Calculated properties

At the r2SCAN level, V2MgRb2Cs4PoO8 (P-3m1) shows a bulk modulus of 25 GPa.

According to r2SCAN, CoRe3Si4 (R3) has a mean energy of a set of vacancies of 1.25 eV.

At the r2SCAN level, Cs2Ti2O5 (C2/m) shows a density of 4.54 g/cm³, an energy above competing phases of -16 meV/atom and a cohesive energy of 5.67 eV/atom.

According to r2SCAN, SnPdBa2(001) surface (P21/m) has a surface energy of 0.4 J/m².

At the r2SCAN level, Hf2N2Te (Immm) shows a volume of 19 Å³ per atom.

At the r2SCAN+U level, VBa2F6 (P21/c) shows a shear modulus of 18 GPa and a Young's modulus of 46 GPa.

At the HSE06 level, In15MnTe7Se16I (Cm) shows a calculated band gap of 2.1 eV.

At the r2SCAN+rVV10 level, Al3SbP2(116) surface (I-4m2) shows a surface energy of 0.9 J/m².

According to r2SCAN, CrSr3O5 (P4/ncc) has a bulk modulus of 56 GPa.

According to r2SCAN, an interstitial He atom (He_i) in Zr3C2Bi2 (R-3m) has a change of the cell's net moment with one He atom added of 0.00 μB.

According to r2SCAN, Na2HfTeO6 (P-31c) has a density of 5.56 g/cm³ and a cohesive energy of 5.02 eV/atom.

At the r2SCAN level, Zr2CaO4 (Cmcm) shows a volume of 13 Å³ per atom.